Formula; Space group; System; Method; Remark; Surface energy σ [J/m^2]; measured
IrRhPd2(0 1 0) surface; C2/m; 8.1 Å film; DFT (PBEsol); -; 2.5; -
RuNiAl3(1 1 0) surface; I4mm; 4.4 Å film; PET-OMat-S (machine-learned potential); -; 1.7; -
CdO (cadmium monoxide); Fm-3m; (0 0 1) facet, 7.0 Å film; MACE-MPA-0 (machine-learned potential); -; 0.5; CdO (Fm-3m): mean surface energy = 0.5 J/m² (rough surface enthalpy from heat of dissolution of powder, heat of solution calorimetry)
MgSnSb2(11-20) surface; R3m; 9.3 Å film; SevenNet-0 (machine-learned potential); -; 0.3; -
MoIr; P-6m2; (11-20) surface, 5.5 Å film; PW91; doubtful: it includes the strain energy of another functional's geometry; 3.1; -
CoPtGeSi; Pmn21; (100) surface, 7.0 Å film; DFT (PBE); doubtful: it includes the strain energy of another functional's geometry; 1.7; -
InTaS2Se2(0 0 1) surface; P21/c; 9.5 Å film; DFT (PBEsol); -; 0.1; -
Zr2Ag(0 0 1) surface; I4/mmm; 17.9 Å film; r2SCAN meta-GGA; -; 2.5; -